Simulation summary

Sr2NiSn3 [Fmmm] by r2SCAN => free-carrier plasma frequency 2.94 eV, root mean square (RMS) electron velocity on the Fermi surface 4.49 ×10⁵ m/s, product of resistivity and mean free path 27.0 ×10⁻¹⁶ Ω m², smallest intraband plasma frequency 2.04 eV, maximum Drude plasma frequency 3.43 eV, resistivity scaling figure of merit ρλ for the best axis 20.5 ×10⁻¹⁶ Ω m²
orthorhombic MgZr₂Ir₂ [Immm, #71] by r2SCAN => free-carrier plasma frequency 4.06 eV, root mean square (RMS) electron velocity on the Fermi surface 4.06 ×10⁵ m/s, product of resistivity and mean free path 13.4 ×10⁻¹⁶ Ω m², smallest intraband plasma frequency 3.35 eV, maximum Drude plasma frequency 4.72 eV, resistivity scaling figure of merit ρλ for the best axis 10.1 ×10⁻¹⁶ Ω m²
tetragonal CaLaMg [I4mm, #107] by r2SCAN => free-carrier plasma frequency 2.35 eV, root mean square (RMS) electron velocity on the Fermi surface 2.64 ×10⁵ m/s, product of resistivity and mean free path 24.9 ×10⁻¹⁶ Ω m², smallest intraband plasma frequency 1.47 eV, maximum Drude plasma frequency 2.69 eV, resistivity scaling figure of merit ρλ for the best axis 19.6 ×10⁻¹⁶ Ω m²
Mg5Pd2Sn2 [Cmce] by r2SCAN => free-carrier plasma frequency 5.13 eV, root mean square (RMS) electron velocity on the Fermi surface 7.43 ×10⁵ m/s, product of resistivity and mean free path 15.7 ×10⁻¹⁶ Ω m², smallest intraband plasma frequency 3.59 eV, maximum Drude plasma frequency 5.78 eV, resistivity scaling figure of merit ρλ for the best axis 13.0 ×10⁻¹⁶ Ω m²
tetragonal RuIr₃ [I4/mmm, #139] by r2SCAN => free-carrier plasma frequency 9.96 eV, root mean square (RMS) electron velocity on the Fermi surface 7.91 ×10⁵ m/s, product of resistivity and mean free path 4.09 ×10⁻¹⁶ Ω m², smallest intraband plasma frequency 9.84 eV, maximum Drude plasma frequency 10.02 eV, resistivity scaling figure of merit ρλ for the best axis 4.03 ×10⁻¹⁶ Ω m²
cubic UNi₄Zn [F-43m, #216] by r2SCAN => free-carrier plasma frequency 1.19 eV, root mean square (RMS) electron velocity on the Fermi surface 0.85 ×10⁵ m/s, product of resistivity and mean free path 37.7 ×10⁻¹⁶ Ω m²
cubic LaIrGe [P2₁3, #198] by r2SCAN => free-carrier plasma frequency 2.70 eV, root mean square (RMS) electron velocity on the Fermi surface 4.82 ×10⁵ m/s, product of resistivity and mean free path 33.1 ×10⁻¹⁶ Ω m²
orthorhombic Co₃O₅F [Pmn2₁, #31] by r²SCAN+U => free-carrier plasma frequency 1.11 eV, root mean square (RMS) electron velocity on the Fermi surface 1.46 ×10⁵ m/s, product of resistivity and mean free path 61.1 ×10⁻¹⁶ Ω m², smallest intraband plasma frequency 0.65 eV, maximum Drude plasma frequency 1.53 eV, resistivity scaling figure of merit ρλ for the best axis 32.2 ×10⁻¹⁶ Ω m²
orthorhombic Cu₂MgO₄ [Imma, #74] by r2SCAN => free-carrier plasma frequency 1.89 eV, root mean square (RMS) electron velocity on the Fermi surface 2.03 ×10⁵ m/s, product of resistivity and mean free path 29.9 ×10⁻¹⁶ Ω m², smallest intraband plasma frequency 0.81 eV, maximum Drude plasma frequency 2.28 eV, resistivity scaling figure of merit ρλ for the best axis 20.5 ×10⁻¹⁶ Ω m²
YCu3Au2 [P6/mmm] by r2SCAN => free-carrier plasma frequency 5.90 eV, root mean square (RMS) electron velocity on the Fermi surface 7.75 ×10⁵ m/s, product of resistivity and mean free path 11.4 ×10⁻¹⁶ Ω m², smallest intraband plasma frequency 5.02 eV, maximum Drude plasma frequency 7.35 eV, resistivity scaling figure of merit ρλ for the best axis 7.88 ×10⁻¹⁶ Ω m²
monoclinic CoFe₂Se₄ [C2/m, #12] by r2SCAN => free-carrier plasma frequency 1.69 eV, root mean square (RMS) electron velocity on the Fermi surface 2.58 ×10⁵ m/s, product of resistivity and mean free path 48.2 ×10⁻¹⁶ Ω m², smallest intraband plasma frequency 0.81 eV, maximum Drude plasma frequency 2.03 eV, resistivity scaling figure of merit ρλ for the best axis 35.5 ×10⁻¹⁶ Ω m²
orthorhombic Sc₂Ni₂Sn [Cmmm, #65] by r2SCAN => free-carrier plasma frequency 4.74 eV, root mean square (RMS) electron velocity on the Fermi surface 5.13 ×10⁵ m/s, product of resistivity and mean free path 11.9 ×10⁻¹⁶ Ω m², smallest intraband plasma frequency 3.13 eV, maximum Drude plasma frequency 5.59 eV, resistivity scaling figure of merit ρλ for the best axis 9.54 ×10⁻¹⁶ Ω m²